Computed values

r²SCAN predicts that a dilute W solute in YZrN2 (R-3m) has a Zr-site substitutional solution enthalpy of W of 1.45 eV, a solution energy of W on the Zr site at saturation of 1.45 eV and a misfit volume of substitutional tungsten on the zirconium sublattice of -5.4 Å³.